Simulation summary

formula	space group	functional	remark	orientationally averaged electronic relative permittivity ε_r,∞	orientationally averaged refractive index in the long-wavelength limit
Zn3Ga2Se6	No. 146	DFT (PBEsol)	doubtful	7.586	2.754
SrSc2O4	Cmcm	DFT (PBEsol)	-	4.613	2.148